BaSr3Hf2Se8 in Pm was studied in BEEF-vdW (remark: doubtful: it includes the strain energy of another functional's geometry), where its enthalpy of mixing ΔH_mix from the P21/m end members Ba2HfSe4 and Sr2HfSe4 equals 9.604 meV/atom.